First-principles data

Within PBEsol, a neutral zinc antisite on the germanium site in zinc germanium dinitride [P3m1] (supercell of 36 atoms) (remark: doubtful) is found to have a M$_{tot}$ per cell of 0.115 Bohr magnetons and a largest local spin magnetic moment μ$_{spin}$ of 0.024 Bohr magnetons.

Within PET-MAD-S 1.6+D3(BJ) (machine-learned potential), W$_{2}$MoS$_{5}$Se [Cm] is found to have a B$_{0}$ of 58 GPa.

A neutral gallium antisite on the sulfur site in a sheet of gallium monosulfide (supercell of 36 atoms) was studied in HSE06, where its calculated largest E$_{g}$ near the Fermi energy equals 0.991 eV, its calculated energy gap between occupied and unoccupied states equals 0.277 eV and its largest local spin magnetic moment μ$_{spin}$ equals 0.185 Bohr magnetons.

Within PBEsol, the (11$\bar{2}$0) surface plane of indium gallium zinc oxide [R3m] (6.6 Å thick) is found to have a surface formation energy of 1.09 J/m².